DFT results

According to PBEsol, polar o-ZrO2 co-doped on the cation sublattice with Mg (6.25%) and Mo (6.25%) (fully relaxed (zero stress), one Zr28Mg2Mo2O64 SQS realization, single ferroelectric domain, Voigt axes 1 ∥ long lattice vector and 3 ∥ P counted from fluorite) (remark: not checked against measurements) has an elastic constant C11 of 307 GPa, an elastic constant C22 of 347 GPa, an elastic constant C33 of 343 GPa, an elastic constant C23 of 114 GPa, an elastic constant C13 of 88 GPa and an elastic constant C12 of 118 GPa.
At the r2SCAN level, an O atom (bonded to 2 In and 2 Zn; 2.71 Å from the defect) at an O vacancy holding one H (charge +1; as H on metal; the missing O was bonded to 1 In and 3 Zn; nearest metals In at 1.8 Å, Zn at 2.1 Å, Zn at 2.2 Å, Zn at 2.2 Å and In at 3.3 Å) in amorphous In-Zn oxide (In:Zn = 1:3) (remark: not checked against measurements; a learned potential made the glass; without the cell's charged background, about 0.2 eV higher per unit of positive charge; with the core hole its sign may differ) shows an initial-state O 1s binding-energy shift (relative to its element's mean in the defect-free film) of 0.40 eV and an initial-state O 1s binding-energy shift (relative to the same atom without the defect) of 0.24 eV.
At the HSE06 on r²SCAN geometries level, an O atom (bonded to 3 Zn; to 4 Zn without the defect; 3.69 Å from the defect) at an O vacancy (charge 0; the missing O was bonded to 1 Ga and 2 Zn; nearest metals Zn at 1.6 Å, Zn at 1.6 Å, Ga at 1.6 Å, Zn at 3.3 Å and Zn at 3.4 Å) in a-GaZnO (Ga:Zn = 1:2) (remark: such values missed their lab check; a learned potential made the glass) shows a quadrupole coupling C_Q of ¹⁷O of 3.09 MHz.
According to r²SCAN+rVV10, (0001)-oriented AlN with OH (θ = 0.75) and H2O (θ = 0.25) on separate top Al atoms, after Br-for-OH substitution at an areal density of 9.0 × 10¹⁴ cm⁻² (cell area 1.00 nm²) (remark: a rebuilt layer, which a real surface needn't reach; the polar slab has an unscreened field; the starting surface has a lower form) has a number of broken back bonds in the cell of 6.
At the r²SCAN with a full core hole level, an O atom (neighbours In at 2.09 Å (which has 5 O), In at 2.22 Å (6 O), In at 2.29 Å (6 O), In at 2.31 Å (6 O)) in a-InZnO (In:Zn = 1:2) (quenched structure 6, no defects, broadening of 1 eV, energy axis shifted so the ZnO peak matches experiment) (remark: not checked against measurements; a learned potential made the glass) shows a peak cross-section of the O K-edge absorption (1st of 2 peaks) of 1.10 Mb and a peak cross-section of the O K-edge absorption (2nd of 2 peaks) of 0.86 Mb.
At the r²SCAN+rVV10 level, Si(111)-(2×2) with adatoms and rest atoms and 0.7 HF nm⁻² adsorbed on the initially clean surface (cell area 1.53 nm²) (remark: a rebuilt layer, which a real surface needn't reach) shows a mean Bader charge before the modification (surface Si bonded to 1 F of the added atoms) of -0.13 e, a mean Bader charge after the modification (surface Si bonded to 1 F of the added atoms) of 0.83 e, a mean length of the intact back bonds to Si before the modification (surface Si bonded to 1 F of the added atoms) of 2.398 Å and a mean length of the intact back bonds to Si after the modification (surface Si bonded to 1 F of the added atoms) of 2.374 Å.
At the PBEsol level, Ca migration along the Σ5 (210)[001] symmetric tilt grain boundary in fcc Rh (remark: the same calculation in r2SCAN missed its lab check) shows a migration barrier of the pair of substitutional Ca and a vacancy on Rh sites (along [001]) of 3.02 eV and a migration barrier of the pair of substitutional Ca and a vacancy on Rh sites (along [1-20]) of 3.29 eV.
According to LDA, Ca-Nb co-doped h-BN-like GaN (25% Ca, 12.5% Nb of cation sites), constrained to be planar (σ = 0, single SQS configuration, Ga30Ca12Nb6N48) (remark: not checked against measurements) has an energy relative to the wurtzite phase of 182.4 meV per formula unit.
At the DD-PBE0 level, the chlorine-on-oxygen substitutional defect in InGaZnO4 (amorphous) (averaged over sites) (remark: a learned potential made the glass; not checked against measurements; a lower hop is often missed; one hop doesn't show how mobile it is) shows a lowest single-hop barrier (charge +1, Cl moves to another place) of 1.87 eV.
At the PBEsol level, cubic CuPd intermetallic (Pm-3m) (tensile loading in the [100] direction, uniaxial stress state) (remark: the same calculation in r2SCAN missed its lab check; in r2SCAN an instability sets in before the peak) shows an ideal tensile strength (first peak of the true stress) of 1.58 GPa.
At the harmonic transition-state theory on RPBE//rev-vdW-DF2 level, the Ir(cod)(Cp)* → Ir(cyclo-CH2CH2CHCHCH2CHCHCH)(Cp)* + H* step on Ir(100) (cod: 1,5-cyclooctadiene) shows a log10 of the forward rate constant in s⁻¹ (200 °C) of 4.0, a log10 of the forward rate constant in s⁻¹ (300 °C) of 5.5, a log10 of the forward rate constant in s⁻¹ (400 °C) of 6.5 and a log10 of the reaction probability per collision from the gas (300 °C) of -11.7.
At the TASK level, interstitial O near the interface of amorphous Al2O3 on bixbyite In2O3(001) (5.0 Å into the amorphous Al2O3 from interface 1, bonded to 2 Al + 1 O at charge 0, bonded to 3 Al at charge -2) (remark: one site in one model; a metastable level in HSE06; its depth differs with its charge; the same calculation in HSE06 missed its lab check) shows a transition level above valence band of bixbyite In2O3 (0/-1) of 1.33 eV and a transition level above valence band of bixbyite In2O3 (-1/-2) of 1.25 eV.